First-principles data

crystal  symmetry  case  method  remark  result
CuAu-type InGaAs2  -  Ta substituting for Ga (TaGa), M_tot = 0 μ_B at q = +2, M_tot = 1 μ_B at q = +1  r2SCAN  such energies were too low in their lab check  E_em for electron capture at q = +2 (vertical, if radiative) 0.17 eV; vertical photoionization energy for hole emission from charge state +2 0.13 eV
4H-carborundum  -  pair made of a missing C atom and a H interstitial defect (V_C–H_i), at a hexagonal (h) C lattice site, total spin moment 1 μB in the +2 charge state and 0 μB in the +1 charge state, a metastable rather than ground state in the +1 charge state  HSE06  one charge is never the lowest (negative U); such energies were too low in their lab check  E_em for electron capture at q = +2 (vertical, if radiative) 1.67 eV; vertical photoionization energy for electron emission from charge state +1 3.02 eV; vertical emission energy for radiative hole capture at charge state +1 0.12 eV; vertical photoionization energy for hole emission from charge state +2 1.47 eV
tetragonal rutile tin(IV) oxide  -  Cd substituting for Sn (CdSn), M_tot = 2 μ_B at q = 0, M_tot = 1 μ_B at q = -1  DD-r²SCAN  such values missed their lab check  E_em for electron capture at q = 0 (vertical, if radiative) 1.97 eV; vertical photoionization energy for electron emission from charge state -1 3.22 eV; vertical emission energy for radiative hole capture at charge state -1 0.77 eV; vertical photoionization energy for hole emission from charge state 0 2.02 eV
zinc-blende SiGe  F-43m  P on Ge's site next to a vacancy of Si, an ordered alloy, net spin 2 μB at charge -1 and 1 μB at charge -2  HSE06  the spin is unsure; such energies were too low in their lab check  E_em for electron capture at q = -1 (vertical, if radiative) 0.08 eV; vertical photoionization energy for electron emission from charge state -2 0.40 eV; vertical emission energy for radiative hole capture at charge state -2 0.69 eV; vertical photoionization energy for hole emission from charge state -1 1.01 eV
α-aluminium oxide  No. 167  C substituting for O (CO), M_tot = 2 μ_B at q = 0, M_tot = 1 μ_B at q = -1  HSE06  such energies were too low in their lab check  E_em for electron capture at q = 0 (vertical, if radiative) 2.92 eV; vertical photoionization energy for electron emission from charge state -1 5.78 eV; vertical emission energy for radiative hole capture at charge state -1 2.33 eV; vertical photoionization energy for hole emission from charge state 0 5.20 eV
rutile titanium(IV) oxide  -  Re substituting for Ti (ReTi), M_tot = 0 μ_B at q = +3, M_tot = 1 μ_B at q = +2  HISS  depends on the cell's size; such values missed their lab check  E_em for electron capture at q = +3 (vertical, if radiative) 0.99 eV; vertical photoionization energy for electron emission from charge state +2 3.17 eV
monoclinic gallia  -  O self-interstitial (O_i), N↑ − N↓ equivalent to 0 μB at q = 0 and 1 μB at q = -1, higher-lying local minimum at q = 0  r2SCAN  one charge is never the lowest (negative U); the host also self-traps holes; such energies were too low in their lab check  vertical emission energy for radiative hole capture at charge state -1 0.24 eV
c-elemental silicon  -  C interstitial defect (C_i), M_tot = 1 μ_B at q = +1, M_tot = 0 μ_B at q = 0  r2SCAN  such energies were too low in their lab check  E_em for electron capture at q = +1 (vertical, if radiative) 0.56 eV; vertical photoionization energy for electron emission from charge state 0 0.73 eV; vertical photoionization energy for hole emission from charge state +1 0.21 eV
sinoite (disilicon dinitride oxide)  -  Co substituting for Si (CoSi), M_tot = 4 μ_B at q = -1, M_tot = 3 μ_B at q = -2  HSE06  such energies were too low in their lab check  E_em for electron capture at q = -1 (vertical, if radiative) 2.33 eV; vertical photoionization energy for electron emission from charge state -2 3.84 eV; vertical emission energy for radiative hole capture at charge state -2 2.75 eV; vertical photoionization energy for hole emission from charge state -1 4.27 eV
m-zirconium oxide  -  Ir substituting for Zr (IrZr), M_tot = 1 μ_B at q = -2, M_tot = 0 μ_B at q = -3  HISS  one charge is never the lowest (negative U); such values missed their lab check  E_em for electron capture at q = -2 (vertical, if radiative) 0.27 eV; vertical photoionization energy for electron emission from charge state -3 2.33 eV
wurtzite gallium mononitride  -  pair made of Al substituting for Ga and a missing Ga atom (AlGa–VGa), M_tot = 1 μ_B at q = -2, M_tot = 0 μ_B at q = -3  r2SCAN  such energies were too low in their lab check  E_em for electron capture at q = -2 (vertical, if radiative) 0.13 eV; vertical photoionization energy for electron emission from charge state -3 0.96 eV; vertical emission energy for radiative hole capture at charge state -3 1.40 eV; vertical photoionization energy for hole emission from charge state -2 2.23 eV
wurtzite aluminium nitride  No. 186  vanadium substituting for Al, M_tot = 2 μ_B at q = 0, M_tot = 3 μ_B at q = -1  HSE06  such energies were too low in their lab check  E_em for electron capture at q = 0 (vertical, if radiative) 0.16 eV; vertical photoionization energy for electron emission from charge state -1 1.72 eV; vertical emission energy for radiative hole capture at charge state -1 3.88 eV; vertical photoionization energy for hole emission from charge state 0 5.43 eV
HfZrO4  Pc  vacancy of O next to a vacancy of O, on the O site with 2 Hf + 1 Zr neighbours at a mean 2.11 Å and the O site with 2 Hf + 2 Zr neighbours at a mean 2.19 Å, net spin 1 μB at charge -1 and 0 μB at charge -2, in a metastable form at charge -1  HISS  one charge is never the lowest (negative U); the host also self-traps holes; such values missed their lab check  vertical emission energy for radiative hole capture at charge state -2 4.83 eV; vertical photoionization energy for hole emission from charge state -1 6.41 eV
InGaZnO4  P2/m  N on O's site next to Si on Ga's site, with its cations ordered, on the O site with 2 Ga + 2 Zn neighbours at a mean 2.03 Å, net spin 1 μB at charge +3 and 0 μB at charge +2  HISS  the pair isn't bound at some charges; such values missed their lab check  E_em for electron capture at q = +3 (vertical, if radiative) 0.89 eV; vertical photoionization energy for hole emission from charge state +3 3.16 eV
cubic indium sesquioxide  -  pair made of Zn substituting for In and a missing In atom (ZnIn–VIn), 6-fold O-coordinated In site (mean distance 2.18 Å) and 6-fold O-coordinated In site (mean distance 2.19 Å), total magnetic moment 0 μB for q = -2 and 1 μB for q = -3, metastable configuration for q = -2  r2SCAN  one charge is never the lowest (negative U); a lower electronic state was found; the pair isn't bound at some charges; the host also self-traps holes; such energies were too low in their lab check  vertical emission energy for radiative hole capture at charge state -3 0.31 eV
low quartz (silicon(IV) oxide)  -  pair made of S substituting for O and a H interstitial defect (S_O–H_i), N↑ − N↓ equivalent to 1 μB at q = +2 and 0 μB at q = +1, higher-lying local minimum at q = +1  HISS  the same atoms are lower as another defect; the pair isn't bound at some charges; such values missed their lab check  E_em for electron capture at q = +2 (vertical, if radiative) 6.80 eV; vertical photoionization energy for hole emission from charge state +2 2.17 eV
diamond (carbon)  -  substitutional O dopant (OC), M_tot = 0 μ_B at q = +2, M_tot = 1 μ_B at q = +1  r2SCAN  one charge would lose its carrier to a band; such energies were too low in their lab check  E_em for electron capture at q = +2 (vertical, if radiative) 3.86 eV; vertical photoionization energy for hole emission from charge state +2 0.49 eV
m-hafnium dioxide  -  pair made of Ba substituting for Hf and Ta substituting for Hf (BaHf–TaHf), M_tot = 1 μ_B at q = +2, M_tot = 0 μ_B at q = +1  r2SCAN  one charge would lose its carrier to a band; such energies were too low in their lab check  E_em for electron capture at q = +2 (vertical, if radiative) 3.49 eV
beta-trisilicon tetranitride  No. 176  pair made of Mg substituting for Si and antisite Si on the N sublattice (MgSi–SiN), 3-fold Si-coordinated N site, mean distance 1.74 Å, total magnetic moment 0 μB for q = +3 and 1 μB for q = +2  HISS  it has rearranged away from the named sites; such values missed their lab check  E_em for electron capture at q = +3 (vertical, if radiative) 2.48 eV; vertical photoionization energy for electron emission from charge state +2 4.79 eV; vertical emission energy for radiative hole capture at charge state +2 1.84 eV; vertical photoionization energy for hole emission from charge state +3 4.14 eV
cubic boron nitride  -  Fe substituting for B (FeB), N↑ − N↓ equivalent to 0 μB at q = +1 and 1 μB at q = 0, higher-lying local minimum at q = 0  DD-r²SCAN  a lower electronic state was found; such values missed their lab check  E_em for electron capture at q = +1 (vertical, if radiative) 3.87 eV; vertical photoionization energy for electron emission from charge state 0 5.09 eV; vertical emission energy for radiative hole capture at charge state 0 1.59 eV; vertical photoionization energy for hole emission from charge state +1 2.81 eV
HfSiO4  I41/amd  B on Si's site, net spin 1 μB at charge 0 and 0 μB at charge -1  DD-r²SCAN  such values missed their lab check  E_em for electron capture at q = 0 (vertical, if radiative) 4.51 eV; vertical photoionization energy for electron emission from charge state -1 7.91 eV; vertical emission energy for radiative hole capture at charge state -1 0.68 eV; vertical photoionization energy for hole emission from charge state 0 4.07 eV
cubic yttrium(III) oxide  No. 206  Bi substituting for Y (BiY), 6-fold O-coordinated Y site, mean distance 2.28 Å, total magnetic moment 0 μB for q = +2 and 1 μB for q = +1  HSE06  one charge is never the lowest (negative U); the host also self-traps holes; such energies were too low in their lab check  vertical emission energy for radiative hole capture at charge state +1 0.66 eV; vertical photoionization energy for hole emission from charge state +2 3.33 eV
Cu2O  Pn-3m  Zn on Cu's site, net spin 0 μB at charge +1 and 1 μB at charge 0  HSE06  such energies were too low in their lab check  E_em for electron capture at q = +1 (vertical, if radiative) 0.39 eV; vertical photoionization energy for electron emission from charge state 0 1.02 eV; vertical emission energy for radiative hole capture at charge state 0 1.01 eV; vertical photoionization energy for hole emission from charge state +1 1.64 eV
zinc-blende gallium monoarsenide  No. 216  Sb substituting for Ga (SbGa), M_tot = 1 μ_B at q = +1, M_tot = 0 μ_B at q = 0  DD-r²SCAN  such values missed their lab check  E_em for electron capture at q = +1 (vertical, if radiative) 0.12 eV; vertical photoionization energy for electron emission from charge state 0 0.39 eV; vertical emission energy for radiative hole capture at charge state 0 0.96 eV; vertical photoionization energy for hole emission from charge state +1 1.23 eV
cubic boron monoarsenide  No. 216  missing As atom (VAs), M_tot = 0 μ_B at q = +1, M_tot = 1 μ_B at q = 0  r2SCAN  the same atoms are lower as another defect; such energies were too low in their lab check  E_em for electron capture at q = +1 (vertical, if radiative) 0.82 eV; vertical photoionization energy for electron emission from charge state 0 0.94 eV; vertical emission energy for radiative hole capture at charge state 0 0.44 eV; vertical photoionization energy for hole emission from charge state +1 0.55 eV
sphalerite (zinc(II) sulfide)  -  Cr substituting for Zn (CrZn), M_tot = 4 μ_B at q = 0, M_tot = 5 μ_B at q = -1  HSE06  such energies were too low in their lab check  E_em for electron capture at q = 0 (vertical, if radiative) 0.40 eV; vertical photoionization energy for electron emission from charge state -1 0.97 eV; vertical emission energy for radiative hole capture at charge state -1 2.40 eV; vertical photoionization energy for hole emission from charge state 0 2.97 eV
A-type lanthanum(III) oxide  -  Sb substituting for La (SbLa), N↑ − N↓ equivalent to 0 μB at q = +2 and 1 μB at q = +1, higher-lying local minimum at q = +1  HSE06  one charge is never the lowest (negative U); such energies were too low in their lab check  E_em for electron capture at q = +2 (vertical, if radiative) 0.31 eV; vertical photoionization energy for electron emission from charge state +1 4.39 eV
tetragonal strontium titanium oxide  No. 140  Rh substituting for Ti (RhTi), M_tot = 1 μ_B at q = 0, M_tot = 0 μ_B at q = -1  DD-r²SCAN  depends on the cell's size; may include a distortion of the host itself; such values missed their lab check  E_em for electron capture at q = 0 (vertical, if radiative) 1.41 eV; vertical photoionization energy for electron emission from charge state -1 3.09 eV; vertical emission energy for radiative hole capture at charge state -1 0.66 eV; vertical photoionization energy for hole emission from charge state 0 2.34 eV
ZrSiO4 (zirconium(IV) silicate)  No. 141  Y substituting for Zr (YZr), M_tot = 1 μ_B at q = 0, M_tot = 0 μ_B at q = -1  HSE06  depends on the cell's size; such energies were too low in their lab check  E_em for electron capture at q = 0 (vertical, if radiative) 4.51 eV; vertical photoionization energy for hole emission from charge state 0 1.95 eV
zinc-blende InP  F-43m  Pt on In's site, net spin 3 μB at charge 0 and 2 μB at charge -1  r2SCAN  the spin is unsure; such energies were too low in their lab check  E_em for electron capture at q = 0 (vertical, if radiative) 0.23 eV; vertical photoionization energy for electron emission from charge state -1 0.55 eV; vertical emission energy for radiative hole capture at charge state -1 0.48 eV; vertical photoionization energy for hole emission from charge state 0 0.80 eV
zinc-blende AlAs  F-43m  Al on As's site, net spin 2 μB at charge 0 and 1 μB at charge -1  HSE06  such energies were too low in their lab check  E_em for electron capture at q = 0 (vertical, if radiative) 0.64 eV; vertical photoionization energy for electron emission from charge state -1 1.24 eV; vertical emission energy for radiative hole capture at charge state -1 0.84 eV; vertical photoionization energy for hole emission from charge state 0 1.44 eV
zinc-blende GaP  F-43m  vacancy of P, net spin 0 μB at charge +1 and 1 μB at charge 0  DD-r²SCAN  one charge is never the lowest (negative U); such values missed their lab check  E_em for electron capture at q = +1 (vertical, if radiative) 0.72 eV; vertical photoionization energy for electron emission from charge state 0 1.52 eV; vertical emission energy for radiative hole capture at charge state 0 0.84 eV; vertical photoionization energy for hole emission from charge state +1 1.64 eV